formula; symmetry; case; method; net magnetic moment [μB per atom]
PbCuF4; C2/m; (010) surface, 8.6 Å film; PBEsol; 0.17
Sc3MnN; R-3c; -; MVS; 0.92
(001) Al4MoTi surface; No. 74; 12.1 Å thick layer; r²SCAN; 0.00
U2RuC2; I4/mmm; (001) surface, 18.5 Å film; PBEsol; 0.21